DFT results

We ran HSE03 on a neutral In vacancy (site 3 of 3) in KIn5S8 (C2/m) (28-atom cell) (remark: doubtful: the cell, or its vacuum, may be too small for this result) and found that its calculated widest gap near the Fermi level is 1.368 eV, its calculated gap between filled and empty levels is 0.607 eV and its largest spin moment on one atom is 0.295 μB. When MoWSe2Te2 (P-3m1, trigonal) is calculated with HSE06 hybrid DFT, the calculated widest gap near the Fermi level is 1.135 eV and the calculated gap between filled and empty levels is 1.135 eV.